First-principles data

When H on the O site in rhombohedral BaTiO3 (1 in 21) is calculated with HSE06, the substitution energy is 4.55 eV.
When the (001) surface of Ta5Ru6Ni (Immm) (19.1 Å film) is calculated with r2SCAN, the work function is 4.75 eV.
We ran MACE-MPA-0 (machine-learned potential) on Zr on the Ti site (6-fold site) in Ti3Ni4Si4 (C2/m) (1 in 9) and found that its substitution energy is -0.82 eV.
We ran HSE06 on a neutral In monovacancy (next to 3 As and 1 Sb) in In4Ga3As4Sb3 (Cm) (42-atom cell, from the pure elements) (remark: doubtful: it includes the strain energy of another functional's geometry) and found that its formation energy is 2.09 eV.
When the (10-10) surface of Hf5MoN6 (P-62m) (13.8 Å film) is calculated with HSE06, the work function is 3.81 eV.
We ran PBEsol on Ti substituting for V in NbVW2 (F-43m) (1 in 8) and found that its density of states within about 0.4 eV of the Fermi level is 0.872 states/eV per atom.
When neutral Ag on the I site in Ba2AgO6I (R-3) (40-atom cell) is calculated with PBEsol (remark: doubtful: the moment doesn't fit the electron count, so bands are partly filled on this k-mesh), the net spin moment of the cell is 1.806 μB and the largest spin moment on one atom is 0.132 μB.
When the (100) surface of Pt5NiGeSi2 (I-4m2) (3.9 Å film) is calculated with r2SCAN, the mean distance to the nearest neighbour is 2.384 Å, the distance between the film's outermost nuclei is 4.035 Å and the shortest distance between two atoms is 2.328 Å.